formula, symmetry, case, method, remark, result
4H-carborundum, -, "(Mg_Si–Mg_Si) defect complex, on the hexagonal site of Si and the quasi-cubic site of Si, net spin 2 μB at charge 0 and 3 μB at charge -1, in a metastable form at charge 0", DD-r2SCAN + one-dimensional multiphonon theory with HSE06 coupling, "may be a broken-symmetry spin state; the spin is unsure; from an extrapolated curve; near or past the s-wave limit, so it only shows fast capture; such values missed their lab check badly, and real capture can be far faster", "direct multiphonon hole capture cross-section at room temperature, charge state -1 3.6e-14 cm²"
β-Si3N4, P63/m, "B on Si's site next to C on Si's site, net spin 2 μB at charge +1 and 1 μB at charge 0, in a metastable form at charge +1", r2SCAN + one-dimensional multiphonon theory with HSE06 coupling, "one charge would lose its carrier to a band; from an extrapolated curve; such values missed their lab check badly, and real capture can be far faster", "direct multiphonon hole capture cross-section at room temperature, charge state 0 2.3e-18 cm²"